DFT results

| crystal | space group | system | functional | remark | result |
|---|---|---|---|---|---|
| SiO$_{2}$(101) (α-cristobalite, 4.9 F/nm²) | - | etch step (*O)SiF3 + HF(g) → *OH + SiF4(g) (HF breaking the last Si-O back bond; once the site has reacted with 2 HF), A$_{cell}$ = 1.63 nm² | r²SCAN+rVV10 | this method missed its lab check on barriers | activation barrier relative to the adsorbed reactants 1.25 eV; TS energy relative to isolated reactants 0.81 eV; reverse barrier from the adsorbed products 1.31 eV; overall reaction barrier, taken as the greatest climb from any state to a later one on the energy profile including desorption 1.25 eV |
| a-InGaZnO$_{4}$ at a low density of 4.75 g/cm³ | - | O atom (bonded to 3 Ga at 1.85 to 1.94 Å), defect-free, melt-quenched sample 1 | r²SCAN | such values missed their lab check; a learned potential made the glass | ¹⁷O C_Q 4.09 MHz; η (EFG) 0.42 |
| SiClF$_{3}$(ads) → SiF$_{3}$(ads) + Cl(ads) on Si-terminated NiSi$_{2}$(111) | - | - | harmonic transition-state theory on RPBE//rev-vdW-DF2 | the reactant is unbound in this method, so this means little | lg(k$_{fwd}$/s⁻¹) at 200 °C 1.6; lg(k$_{fwd}$/s⁻¹) at 300 °C 3.4; lg(k$_{fwd}$/s⁻¹) at 400 °C 4.7 |
| the reaction CHCCHC* → CCHCC* + H* on Ru(10-15) | - | - | r²SCAN+rVV10//rev-vdW-DF2 | the same calculation in rev-vdW-DF2 missed its lab check | activation barrier relative to the adsorbed reactant 0.74 eV |
| diamond cubic Si | Fd-3m | N on Si's site next to Te on Si's site, charge +1, atom: N with 3 Si at 1.83 to 1.84 Å, part of the defect | PBEsol ΔSCF on r²SCAN geometries | such values missed their lab check; one k-point can split like atoms by about 0.3 eV | N 1s XPS chemical shift vs. N on the Si site (q = -1) 0.69 eV |
| cleavage of the BH(NH$_{2}$)–H bond in gas-phase BH$_{2}$(NH$_{2}$) | - | - | CCSD(T)//ωB97X-D3(BJ) | not checked against measurements | bond dissociation energy (BDE) at 0 K 4.51 eV |
| (010) 180° DW in polar Pca21-phase HfO$_{2}$ | - | with the tetragonal pattern reversed and the polar layers in register, which is locally Pbca, strained across the polar axis by +3% along a and 0% along b | r²SCAN+rVV10 | not checked against measurements | theoretical band gap E$_{g}$ (of a single domain, on the supercell's k-mesh) 4.99 eV; theoretical band gap E$_{g}$ (with the walls, on the supercell's k-mesh) 4.87 eV; valence band maximum relative to that of a single domain 0.00 eV; CBM relative to the single-domain CBM -0.13 eV |
| clean Mo(110) surface | - | MoO2Cl2 adsorbed on a full inhibitor layer of ethanol (bound by EtOH → C2H5O* + ½ H2; 5.9 per nm²), in-plane cell area 1.54 nm² | transition-state theory on r²SCAN+rVV10 | not checked against measurements; it binds more strongly between the inhibitors; the adsorbed precursor is ionized, so this holds only at about one per cell; with estimated vibrations | Arrhenius desorption activation energy of the intact molecule at 400 °C 1.10 eV; log10 of the frequency factor for molecular desorption in s⁻¹ at 400 °C 16.4; decadic logarithm of the molecular desorption rate constant in s⁻¹ at 250 °C 5.8; decadic logarithm of the molecular desorption rate constant in s⁻¹ at 400 °C 8.2; decadic logarithm of the molecular desorption rate constant in s⁻¹ at 550 °C 9.7 |
| reaction W((CH3)3CN)2(CH3NCH2)(N(CH3)2)* → W((CH3)3CN)2(N(CH3)2)* + CH3NCH2* on W(110) | - | - | harmonic transition-state theory on rev-vdW-DF2 | this method missed its lab check on barriers; the barrier may be too low, as DFT didn't follow the whole path; an earlier saddle may be higher | lg(k$_{fwd}$/s⁻¹) at 200 °C 10.0; lg(k$_{fwd}$/s⁻¹) at 300 °C 10.6; lg(k$_{fwd}$/s⁻¹) at 400 °C 11.0; log10(k$_{rev}$/s⁻¹) at 300 °C, per site at unit coverages 2.6 |
| In-Ga-O in the amorphous phase (In:Ga at. ratio 3:1) | - | O atom (neighbours Ga at 1.84 Å (which has 4 O), In at 2.17 Å (5 O), In at 2.25 Å (5 O), In at 2.42 Å (5 O); 3.09 Å from the defect) at an O vacancy (charge +1; the missing O was bonded to 4 In; nearest metals In at 2.0 Å, In at 2.2 Å, In at 2.3 Å, In at 3.0 Å and Ga at 3.2 Å) | HSE06 on r²SCAN geometries | not checked against measurements; a learned potential made the glass; it may ionize in a larger cell; this form is never the stable one in HSE06 | ¹⁷O isotropic hfcc -89.0 MHz; principal ¹⁷O HFCC (smallest in magnitude) -79.0 MHz; intermediate-magnitude principal value of the ¹⁷O hyperfine tensor -79.0 MHz; largest-magnitude principal value of the ¹⁷O hyperfine tensor -109 MHz |
| a-In–Ga–Zn–O with cation ratio In:Ga:Zn = 2:1:3 | - | Zn atom (bonded to 4 O; 2.99 Å from the defect) at interstitial H (charge +1; as a hydroxyl; nearest metals Zn at 2.3 Å, In at 2.3 Å, Zn at 2.4 Å, Ga at 2.7 Å and Zn at 3.0 Å) | LAK on r²SCAN geometries | such values missed their lab check; a learned potential made the glass | QCC C_Q for Zn-67 18.1 MHz |
| near-interfacial V_O defect with one F atom added, a-Al$_{2}$O$_{3}$ on a-InGaZnO$_{4}$ | - | 2.4 Å into the a-InGaZnO$_{4}$ from interface 1 | r²SCAN | one site in one model; a nearby site is lower; a lower state of another sort isn't counted; a lower structure may be missing; not checked against measurements | E$_{b}$ (positive if bound) vs. interstitial F 6.3 Å into amorphous InGaZnO$_{4}$, E$_{F}$ at the valence band maximum of amorphous InGaZnO$_{4}$ 1.18 eV; binding energy (positive if bound) relative to interstitial F 6.3 Å into the amorphous InGaZnO$_{4}$, Fermi level at mid-gap of amorphous InGaZnO$_{4}$ 1.96 eV |